Computed values

compound	space group	system	theory	result
C15 NbCr₂	-	niobium-site zirconium, site fraction 1/8	r²SCAN	density of states within about 0.4 eV of the Fermi level 0.953 states/eV per atom
Hf3ZrS2Se6	Pm	sheet, 2 layers	mTASK	ionization energy 6.07 eV
cubic MgYNiCu	F-43m	(110)-oriented surface, 11.4 Å thick film	r²SCAN	mean distance to the nearest neighbour 2.700 Å; distance between the film's outermost nuclei 9.582 Å; shortest distance between two atoms 2.604 Å
rhombohedral Te₂Se	R3m	two-dimensional crystal, thickness 1 layer	r²SCAN+D3(BJ)	electron effective mass 0.11 electron masses